Within r²SCAN+D3(BJ)-ATM, monoclinic Hf2Zr2Se3S2Te3 [Pm] (remark: doubtful: the cell and its end members may not have kept one structure) is found to have a ΔH_mix relative to Hf2Zr2S5Te3 (Pm) and Hf2Zr2Se5Te3 (Pm) of 1.256 meV per atom.
Hf2Zr2Se4STe3 [Pm] was studied in rVV10 (remark: doubtful: the cell and its end members may not have kept one structure), where its ΔH_mix relative to Hf2Zr2S5Te3 (Pm) and Hf2Zr2Se5Te3 (Pm) equals 1.149 meV per atom.